First-principles data

O interstitial in a TiN(001)/monoclinic HfO2(010)/TiN(001) stack containing 3.7 additional O per nm² (m-HfO2, interface 1, distance to outer electrode plane 10.4 Å, defect density 9.4×10¹³/cm²) was studied in r²SCAN (remark: one site in one model; the defect moves or rebonds away from this site), where its defect charge state q at the Fermi level of the electrode equals -2 e, its number of electrons transferred from the defect to the electrode (Bader) equals -0.84, its oxygen Bader charge equals -1.31 e and its shortest bond length of the O atom, to Hf equals 2.02 Å.